Simulation summary

Task: estimate the DFT (PBEsol) result for PtCo₂Pd intermetallic (P3m1, trigonal).
Answer: polycrystalline Young's modulus (Hill) 253.5 GPa, elastic constant C11 408.3 GPa, elastic constant C12 170.2 GPa, elastic constant C13 147.0 GPa, elastic constant C33 387.1 GPa and elastic constant C44 67.29 GPa

Q: What does DFT (PBEsol) give for Y3FeAl5 (P-62m) (remark: not the ground state)?
A: The polycrystalline Young's modulus (Hill) is 138.7 GPa, the elastic constant C11 is 140.2 GPa, the elastic constant C12 is 41.16 GPa, the elastic constant C13 is 63.08 GPa, the elastic constant C33 is 142.6 GPa and the elastic constant C44 is 81.60 GPa.

Q: What does DFT (PBEsol) give for the hafnium zirconium cobalt silicide HfZrCoSi₂ (I4̄m2, tetragonal)?
A: The polycrystalline Young's modulus (Hill) is 106.1 GPa, the elastic constant C11 is 196.4 GPa, the elastic constant C12 is 124.6 GPa, the elastic constant C13 is 114.3 GPa, the elastic constant C33 is 243.9 GPa and the elastic constant C44 is 25.61 GPa.

Q: What does r2SCAN meta-GGA give for TaWCo₄ intermetallic (P3̄m1, trigonal) (remark: doubtful: the cells may be in different spin or electronic states, so their differences needn't come from the stated change)?
A: The polycrystalline Young's modulus (Hill) is 342.3 GPa.

Task: estimate the rVV10 result for TiVS₂Se₂ (P3̄m1, trigonal).
Answer: polycrystalline Young's modulus (Hill) 65.82 GPa, elastic constant C11 120.1 GPa, elastic constant C12 22.76 GPa, elastic constant C13 15.68 GPa, elastic constant C33 48.47 GPa and elastic constant C44 14.70 GPa

Q: What does DFT (PBEsol) give for TaNbCo4 (P-3m1) (remark: doubtful: the cells may be in different spin or electronic states, so their differences needn't come from the stated change)?
A: The polycrystalline Young's modulus (Hill) is 280.1 GPa.

Q: What does DFT (PBEsol) give for V5MnFe4 (P4/mmm)?
A: The polycrystalline Young's modulus (Hill) is 206.6 GPa, the elastic constant C11 is 340.9 GPa, the elastic constant C12 is 189.1 GPa, the elastic constant C13 is 199.3 GPa, the elastic constant C33 is 319.3 GPa and the elastic constant C44 is 81.47 GPa.